Simulation summary

Crystal	Space group	Theory	Bulk modulus B [GPa]
ZrNiZnAl	P-3m1	HSE06	124